Calculated properties

wurtzite ZnO [P6$_3$mc], carbon atom occupying an oxygen lattice site (CO), total magnetic moment 2 μB for q = 0 and 1 μB for q = -1 / DD-r²SCAN (remark: from an extrapolated curve; such barriers missed their lab check, and real ones can be far lower) / classical hole-capture energy barrier from the crossing of the configuration-coordinate curves, initial charge -1: 1.26 eV
CaF2 [Fm-3m], Na on Ca's site next to Y on Ca's site, in its lowest form at each charge / HSE06 hybrid DFT (remark: the supercell may bias an open shell's anisotropy; not checked against measurements) / ε(+1/0) − E$_{VBM}$ at ΔV/V = -1.5% (hydrostatic): 0.833 eV / ε(+1/0) − E$_{VBM}$ at ΔV/V = +1.5% (hydrostatic): 0.857 eV / E$_v$-referenced +1/0 charge-state transition energy at -2% biaxial strain in the (001) plane, most favourable orientation: 0.816 eV / E$_v$-referenced +1/0 charge-state transition energy at +2% biaxial strain in the (001) plane, most favourable orientation: 0.848 eV / defect level E(+1/0) − E$_v$ in the most stable orientation, uniaxially stressed along [110] to -1% strain: 0.841 eV / defect level E(+1/0) − E$_v$ in the most stable orientation, uniaxially stressed along [110] to +1% strain: 0.845 eV
α-cristobalite SiO$_2$(101) with 4.9 ≡Si-OH per nm² (one OH per surface Si bearing it), etch step (*O)2(*S)SiF + HF(g) + NH3(g) → (*O)(*S)SiF2 + *OH + NH3(g) (HF breaking the Si-O back bond, with NH3 as the proton's relay; S in place of one of the site's O neighbours), surface area of 1.63 nm² per cell / ωB97M-V//r²SCAN+rVV10 (remark: r2SCAN+rVV10 missed its lab check on barriers; a higher saddle may lie on the way; the saddle covers only a later part of the step) / activation barrier relative to the adsorbed state: 1.10 eV / TS energy relative to separated reactants: -0.41 eV
the gas-phase silylation SiBr4 + SiHCl3 → SiBr3SiCl3 + HBr / PBE0-D3(BJ)//ωB97X-D3(BJ) (remark: not checked against measurements) / ΔH$_{rxn}$ at 298 K: 65.5 kJ/mol
(0001)-oriented ruthenium with 7.9 × 10¹⁴ chlorine atoms/cm² added to its bare surface, recoil ejection of RuCl from the surface, kick along the outward normal to the group fragment of 1 Ru and 1 Cl as a whole with ligands that it shared with its neighbours, which has 9 Ru-Ru, 2 Ru-Cl and 2 Cl-Ru bonds to the surface and whose Ru lies 2.09 Å below the highest atom, 0.76 nm² cell at 0 K / PBEsol on r²SCAN geometries (remark: the same calculation in r2SCAN missed its lab check on differences between elements' cohesive energies) / frozen-atom removal energy (to take neutral fragment of 1 Ru and 1 Cl far away with every atom frozen): 9.85 eV
amorphous In$_2$O$_3$ (a-In$_2$O$_3$), In atom (bonded to 5 O; 3.60 Å from the defect) at an O vacancy (charge +2; the missing O was bonded to 4 In; nearest metals In at 2.2 Å, In at 2.6 Å, In at 2.7 Å, In at 2.8 Å and In at 3.6 Å) / LAK on r²SCAN geometries (remark: such values missed their lab check, which had only other elements; a learned potential made the glass; includes a lasting rearrangement of the glass) / ¹¹⁵In quadrupolar coupling constant C_Q: -207 MHz
bare Ti(0001), ordered monolayer of the phosphonic acid C8H19O3P (R-PO(OH)2 → RPO3H* + ½ H2, R = octyl) / rev-vdW-DF2 (remark: not checked against measurements; r2SCAN+rVV10's magnetism here may be an artefact; a small difference, which magnifies errors; at one density or more, a packing with broken molecules is lower, so the layer may not last; at one density or more, without spin, though the layer may be magnetic; at one density or more, a packing that reacted further is lower, so the layer may not last) / ΔE per added molecule (3.37 → 3.85 molecules/nm², ΔE < 0 favorable): -3.8 eV
BH$_2$F adsorbed on the Rh(100) surface / RPBE//rev-vdW-DF2 (remark: the same calculation in rev-vdW-DF2 missed its lab check; some starts fell apart, so it may be short-lived) / adsorption energy, with more negative values meaning stronger binding: 0.04 eV / formation energy E$_f$ with respect to gaseous BH$_3$, HF and H$_2$: -1.27 eV
a free-standing (110) film of 6 cation layers cut from rutile (P42/mnm) TiO2, 2×1 cell, bare, doped with 2 Ga for Ti and 1 O vacancy per 38 Å² cell, dopants in the middle layers / r²SCAN+rVV10 (remark: not checked against measurements) / average change in bond vectors upon doping, cation layer 1 counted inward from the surface, mean over both sides: 0.02 Å / average change in bond vectors upon doping, cation layer 2 counted inward from the surface, mean over both sides: 0.04 Å / average change in bond vectors upon doping, cation layer 3 counted inward from the surface, mean over both sides: 0.29 Å
bare h-La$_2$O$_3$(0001), surface O atom (bonded to 3 La, and to C of the adsorbate; 0.4 Å above the adsorbate-free surface's top heavy atom) beside intact adsorbed hexafluoroacetylacetone (enol), θ = 0.83 nm⁻² / PBEsol ΔSCF on r²SCAN+rVV10 geometries (remark: its lab check passed, but had no case like this; the substrate's O line converged slowly; a little less sure, as it converged slowly) / ΔE$_B$(O 1s) relative to the substrate line: 2.37 eV
exchange reaction RuHCl$_3$(g) + SiH$_4$(g) → RuH$_2$Cl$_2$(g) + SiH$_3$Cl(g) / PW6B95-D3(BJ)//ωB97X-D3(BJ) (remark: not checked against measurements; a ground state's spin is unsure) / ΔH$_{rxn}$ at 298 K: -75.6 kJ/mol
amorphous In-Ga oxide (In:Ga = 1:1), Ga atom (bonded to 4 O; 3.93 Å from the defect) at an O vacancy with one H 3.4 Å away (charge -1; as H on metal; the missing O was bonded to 3 In and 1 Ga; the metals nearest to the vacant site are In at 1.5 Å, In at 2.0 Å, Ga at 2.2 Å, In at 3.3 Å and Ga at 3.6 Å) / r2SCAN meta-GGA (remark: such values missed their lab check; a learned potential made the glass; metals trap two of the electrons, and in HSE06 such forms are almost never as stable as charge +1) / ⁷¹Ga NMR quadrupolar coupling parameter C_Q: -10.9 MHz / EFG asymmetry parameter η: 0.23